First-principles data

We ran HSE06 hybrid DFT on interstitial N in β-Si3N4 (P63/m) (in its lowest form at each charge) (remark: the supercell may bias an open shell's anisotropy; it may have changed its form; not checked against measurements) and found that its ε(0/-1) − E_VBM at -2% biaxial (001) strain is 1.422 eV and its ε(0/-1) − E_VBM at +2% biaxial (001) strain is 2.268 eV.

We ran HSE06 hybrid DFT on substitutional As on the N site (As_N) in wurtzite aluminum nitride (ground-state configuration in each charge state) (remark: the spin is unsure; it may have changed its form; not checked against measurements) and found that its ε(+2/+1) − E_VBM at -2% biaxial (001) strain is 0.997 eV.

We ran HSE06 hybrid DFT on substitutional Cu on the La site (Cu_La) in hexagonal lanthanum oxide (P-3m1, trigonal) (ground-state configuration in each charge state) (remark: the supercell may bias an open shell's anisotropy; it may have changed its form; not checked against measurements) and found that its ε(-1/-2) − E_VBM at -2% biaxial (001) strain is 2.607 eV.

We ran HSE06 hybrid DFT on interstitial O complexed with interstitial O (O_i–O_i) in corundum (alumina) (ground-state configuration in each charge state) (remark: the supercell may bias an open shell's anisotropy; a charge isn't stable at this strain; not checked against measurements) and found that its ε(+1/0) − E_VBM at -2% biaxial (001) strain is 0.752 eV.

We ran HSE06 hybrid DFT on a vacancy of O next to a vacancy of Zn in wurtzite ZnO (P63mc) (in its lowest form at each charge) (remark: a charge isn't stable at this strain; not checked against measurements) and found that its ε(+2/+1) − E_VBM at -2% biaxial (001) strain is -0.078 eV.

When Ir in an interstitial position (Ir_i) in 4H-silicon carbide (ground-state configuration in each charge state) is calculated with HSE06 hybrid DFT (remark: a charge isn't stable at this strain; not checked against measurements), the ε(0/-1) − E_VBM at -2% biaxial (001) strain is 1.332 eV.

When a missing O atom (v_O) in rhombohedral perovskite lanthanum aluminate (ground-state configuration in each charge state) is calculated with HSE06 hybrid DFT (remark: rough, as the host's stress is far from linear; the supercell may bias an open shell's anisotropy; it may have changed its form; not checked against measurements), the ε(+2/+1) − E_VBM at -2% biaxial (001) strain is 3.461 eV.

When substitutional Cu on the Ge site (Cu_Ge) in rutile germanium dioxide (ground-state configuration in each charge state) is calculated with HSE06 hybrid DFT (remark: the supercell may bias an open shell's anisotropy; it may have changed its form; not checked against measurements), the ε(-1/-2) − E_VBM at -2% biaxial (001) strain is 2.753 eV.

We ran HSE06 hybrid DFT on Co in an interstitial position (Co_i) in zincblende Si0.5Ge0.5 (alloy with ordered site occupancies, energetically preferred defect structure taken separately for each charge) (remark: the spin is unsure; a charge isn't stable at this strain; not checked against measurements) and found that its ε(+1/0) − E_VBM at -2% biaxial (001) strain is 0.877 eV and its ε(+1/0) − E_VBM at +2% biaxial (001) strain is 0.805 eV.

We ran HSE06 hybrid DFT on substitutional Mg on the Hf site complexed with substitutional N on the O site (Mg_Hf–N_O) in monoclinic hafnium oxide (ground-state configuration in each charge state) (remark: the supercell may bias an open shell's anisotropy; a charge isn't stable at this strain; not checked against measurements) and found that its ε(+2/+1) − E_VBM at -2% biaxial (001) strain is 2.084 eV.